Simulation summary

| Formula | Symmetry | System | measured | Functional | Result |
|---|---|---|---|---|---|
| FeNi | Pm-3m | - | - | PBE | enthalpy of formation 0.08 eV/atom |
| MgMn$_{2}$Ni$_{3}$Sb$_{3}$ | Imm2 | - | - | r²SCAN | enthalpy of formation -0.39 eV/atom |
| NiIr$_{4}$Cu$_{4}$Zn | P4/n | NM calculation | - | PBE | crystallographic density D$_{x}$ 14.42 g/cm3; cohesive energy per atom 4.92 eV/atom; N(E$_{F}$) 0.85 per eV per atom |
| Pb$_{2}$TiVO$_{6}$ | I4mm | - | - | PBEsol | net magnetic moment μ 0.00 Bohr magnetons per atom |
| YInTe$_{2}$ | R-3m | - | - | r2SCAN+rVV10 | theoretical electronic band gap 0.00 eV |
| Ag2Se | P6222 | - | Ag2Se (P212121): density 8 g/cm³, cohesive energy 2.91 eV per atom (heats of formation) | r²SCAN | crystallographic density D$_{x}$ 8.57 g/cm3; decomposition energy (negative if stable) 100 meV/atom; cohesive energy per atom 2.79 eV/atom; N(E$_{F}$) 0.18 per eV per atom |
| CaSiN2 | I-42d | - | CaSiN2 (orthorhombic, Pbca): optical gap 4.16 eV (approximate value, diffuse reflection spectrum) | r2SCANh | theoretical minimum direct band gap 5.48 eV; crystallographic density D$_{x}$ 3.35 g/cm3; decomposition energy (negative if stable) -51 meV/atom |
| barium gadolinium niobate double perovskite | I4/m | - | - | HSE06 | theoretical electronic band gap 4.55 eV |
| rock-salt LaAs | Fm-3m | - | formation enthalpy -73 kcal/mol (NaCl structure) | PBE | enthalpy of formation -1.57 eV/atom |
| Nb$_{3}$Co$_{4}$Si$_{4}$ | Immm | - | - | PBE | net magnetic moment μ 0.00 Bohr magnetons per atom |
| Fr2KYCl6 | C2/m | - | - | r2SCAN0 | theoretical electronic band gap 7.48 eV |
| Ca$_{7}$Zr$_{3}$Sb$_{2}$O$_{18}$ | P3 | - | - | HSE06 | theoretical minimum direct band gap 5.71 eV |
| Mg$_{3}$Zr$_{2}$F$_{14}$ | C2/m | - | - | r²SCAN | cell volume per atom 17.5 Å³ per atom |
| CeIrAl$_{4}$ | Cmcm | - | - | r²SCAN | net magnetic moment μ 0.14 Bohr magnetons per atom |
| LiCaBi | P-62m | temperature: 300, doping: 20 | - | r²SCAN | theoretical band gap with SOC (negative for band overlap) 0.58 eV |
| Ca2Pt3 | Cmce | - | - | r²SCAN | crystallographic density D$_{x}$ 10.49 g/cm3; cohesive energy per atom 5.24 eV/atom; N(E$_{F}$) 0.266 per eV per atom |
| Sr$_{2}$Rh$_{3}$Pb$_{2}$ | R-3m | - | - | r²SCAN | cell volume per atom 22.7 Å³ per atom |
| Pb2SnIF5 | Cm | - | - | r²SCAN | enthalpy of formation -2.23 eV/atom |
| CaPt(CN)$_{2}$ | R-3m | - | - | r²SCAN | crystallographic density D$_{x}$ 4.79 g/cm3; decomposition energy (negative if stable) 318 meV/atom; cohesive energy per atom 5.79 eV/atom; N(E$_{F}$) 0.09 per eV per atom |
| CuCrO(AsO$_{4}$) | C2/c | - | - | r²SCAN | net magnetic moment μ 0.25 Bohr magnetons per atom |
| LiBiTe2 | R-3m | - | - | r2SCAN+rVV10 | cell volume per atom 29.3 Å³ per atom |
| palladium(II) chloride | C2/m | - | PdCl2 (phase not stated): formation enthalpy -41 kcal/mol (298 K) | HSE06+D3 | enthalpy of formation -0.64 eV/atom |
| KLi$_{2}$Bi | Fm-3m | - | - | r²SCAN | cell volume per atom 24.7 Å³ per atom |
| RbMgAuS$_{2}$ | Cmme | - | - | HSEsol | cell volume per atom 25.2 Å³ per atom |
| Na$_{2}$PdBr$_{5}$ | P1 | - | - | r2SCAN+rVV10 | net magnetic moment μ 0.00 Bohr magnetons per atom |
| NaFe$_{2}$F$_{6}$ | P2 | - | - | r2SCAN+U | cell volume per atom 12.4 Å³ per atom |
| FeZn$_{2}$ | P4/mmm | - | - | PBE | enthalpy of formation 0.11 eV/atom |
| MgOsGe₂ | Cmcm | temperature: 1200 | - | PET-MAD, by classical dynamics at 300 K | linear thermal expansion coefficient at 300 K from molecular dynamics with a universal interatomic potential 17.2 ppm/°C |
| La$_{2}$InSi$_{2}$ | Pbam | - | - | r²SCAN | cell volume per atom 25.6 Å³ per atom |
| Cd$_{2}$SnS$_{4}$ | Imma | - | - | r2SCAN+rVV10 | cell volume per atom 23.0 Å³ per atom |
| Cs$_{2}$RbYI$_{6}$ | Fm-3m | - | - | r²SCAN | enthalpy of formation -1.71 eV/atom |
| LaMnGa2Al | I-4m2 | - | - | r²SCAN | crystallographic density D$_{x}$ 5.94 g/cm3; cohesive energy per atom 3.87 eV/atom; N(E$_{F}$) 0.391 per eV per atom |